First-principles data

Formula	Space group	System	Theory	Result	observed
CoFe2B	Pnma	-	r²SCAN	mass per unit volume 7.74 g cm⁻³; energy above the convex hull of competing phases 128 meV/atom; cohesive energy 5.18 eV/atom; DOS at E_F 0.52 per eV per atom	-
MgMnSi2N4	Pc	-	GGA-PBE	mass per unit volume 3.67 g cm⁻³; energy above the convex hull of competing phases 34 meV/atom; cohesive energy 5.36 eV/atom	-
Ni8O9	P-31m	-	r²SCAN+U	mass per unit volume 6.36 g cm⁻³; DOS at E_F 0.226 per eV per atom	-
In2FeMnO6	Pc	-	r²SCAN	mass per unit volume 6.41 g cm⁻³; energy above the convex hull of competing phases 59 meV/atom; cohesive energy 4.78 eV/atom	-
MnRe3V2	P-3m1	-	r²SCAN	mass per unit volume 14.44 g cm⁻³; cohesive energy 6.12 eV/atom; DOS at E_F 0.494 per eV per atom	-
Bi2Th3O7Se2	P4/nmm	-	r²SCAN+rVV10	mass per unit volume 9.21 g cm⁻³; energy above the convex hull of competing phases 18 meV/atom; cohesive energy 6.53 eV/atom	-
LiY2Tl	Fm-3m	-	r²SCAN	mass per unit volume 6.22 g cm⁻³; energy above the convex hull of competing phases 19 meV/atom; cohesive energy 3.28 eV/atom; DOS at E_F 0.60 per eV per atom	-
GaSiSe	R-3m	-	r²SCAN+rVV10	mass per unit volume 4.22 g cm⁻³; energy above the convex hull of competing phases 4 meV/atom; cohesive energy 3.96 eV/atom	-
AlSbO4 (aluminum antimonate)	P21212	-	r²SCAN	mass per unit volume 5.85 g cm⁻³; energy above the convex hull of competing phases 33 meV/atom; cohesive energy 5.20 eV/atom	-
IrMnGe	P4/nmm	-	r²SCAN	mass per unit volume 11.01 g cm⁻³; energy above the convex hull of competing phases 58 meV/atom; cohesive energy 5.11 eV/atom; DOS at E_F 0.33 per eV per atom	-
OsCoTaGe	F-43m	-	r²SCAN	mass per unit volume 14.59 g cm⁻³; energy above the convex hull of competing phases 74 meV/atom; cohesive energy 6.37 eV/atom	-
Bi4Cd2Ba2Na	C2/m	no spin	r²SCAN	mass per unit volume 7.21 g cm⁻³; cohesive energy 2.48 eV/atom; DOS at E_F 0.389 per eV per atom	-
FeW2O6	P42/mnm	-	r²SCAN	mass per unit volume 8.76 g cm⁻³; energy above the convex hull of competing phases 42 meV/atom; cohesive energy 6.22 eV/atom	-
Co2PtCl6	P-3m1	-	r²SCAN+U	mass per unit volume 4.27 g cm⁻³; energy above the convex hull of competing phases 111 meV/atom	-
CaTiFe4P4	P4/mmm	-	r²SCAN+rVV10	mass per unit volume 5.63 g cm⁻³; energy above the convex hull of competing phases 82 meV/atom; cohesive energy 4.79 eV/atom; DOS at E_F 0.35 per eV per atom	-
BiInPo3	R3m	-	r²SCAN+rVV10	mass per unit volume 9.00 g cm⁻³; energy above the convex hull of competing phases 29 meV/atom; cohesive energy 2.69 eV/atom; DOS at E_F 0.07 per eV per atom	-
Li2SnF6	Fddd	-	r²SCAN	mass per unit volume 3.75 g cm⁻³; cohesive energy 4.25 eV/atom	-
Fe2CuCsS4	C2	-	r²SCAN	mass per unit volume 3.45 g cm⁻³; cohesive energy 3.92 eV/atom	-
MnSb2Te4 (manganese antimony telluride)	R-3m	-	r²SCAN+rVV10	mass per unit volume 6.29 g cm⁻³; energy above the convex hull of competing phases 8 meV/atom; cohesive energy 2.97 eV/atom	-
Mg2Ti2NbN5	I41/a	-	r²SCAN	mass per unit volume 5.18 g cm⁻³; energy above the convex hull of competing phases 55 meV/atom; cohesive energy 5.82 eV/atom; DOS at E_F 0.30 per eV per atom	-
PbS (lead sulfide)	P-62m	-	GGA-PBE	mass per unit volume 4.04 g cm⁻³; energy above the convex hull of competing phases 162 meV/atom; cohesive energy 3.39 eV/atom	PbS (Fm-3m): cohesive energy 574.2 kJ/mol, or 2.976 eV per atom (standard enthalpy of atomisation at 298 K); PbS (cubic, Fm-3m): density 7.61 g/cm³
NiLiRb2F6	C2/m	-	r²SCAN+U	mass per unit volume 3.73 g cm⁻³; energy above the convex hull of competing phases 63 meV/atom	-
CaNaC2N	Cm	-	GGA-PBEsol	mass per unit volume 2.50 g cm⁻³	-
Cs3Fe4(PO4)4	Pm	-	r²SCAN	mass per unit volume 3.49 g cm⁻³; energy above the convex hull of competing phases 25 meV/atom; cohesive energy 5.11 eV/atom; DOS at E_F 0.45 per eV per atom	-
RuP4 (ruthenium tetraphosphide)	P41212	-	r²SCAN+rVV10	mass per unit volume 4.85 g cm⁻³; energy above the convex hull of competing phases 18 meV/atom; cohesive energy 4.70 eV/atom	RuP4 (r (CdP4 type), P21/c): density 4.86 g/cm³ (298 K, X-ray density)
Bi2Sn5I10	R-3m	-	r²SCAN+rVV10	mass per unit volume 5.55 g cm⁻³; energy above the convex hull of competing phases 13 meV/atom; cohesive energy 2.62 eV/atom	-
Ni2K5O6	C2	-	r²SCAN	mass per unit volume 2.75 g cm⁻³; energy above the convex hull of competing phases 79 meV/atom; cohesive energy 3.61 eV/atom	-
SnLi5	Cmcm	-	r²SCAN	mass per unit volume 2.40 g cm⁻³; energy above the convex hull of competing phases 21 meV/atom; cohesive energy 2.18 eV/atom; DOS at E_F 0.10 per eV per atom	-
cubic SFMO	-	-	r²SCAN	mass per unit volume 5.72 g cm⁻³; energy above the convex hull of competing phases -5 meV/atom; cohesive energy 5.68 eV/atom; DOS at E_F 0.16 per eV per atom	Sr2FeMoO6 (double perovskite, P4/mmm): density 5714 kg/m³
PdSBr2	P-1	-	r²SCAN+rVV10	mass per unit volume 4.98 g cm⁻³; energy above the convex hull of competing phases 28 meV/atom; cohesive energy 2.92 eV/atom	-
ZnLi2B2O5	C2221	-	r²SCAN	mass per unit volume 3.75 g cm⁻³; energy above the convex hull of competing phases 37 meV/atom; cohesive energy 5.46 eV/atom	-
Fe2B2O5 (iron pyroborate)	P-1	-	GGA-PBE	mass per unit volume 3.97 g cm⁻³; energy above the convex hull of competing phases 111 meV/atom; cohesive energy 5.91 eV/atom	-